DFT results

vdW-DF3-opt1 run on Sc₂SiTe (space group #166) (remark: doubtful: it includes the strain energy of another functional's geometry) finished: E_form = -0.99 eV/atom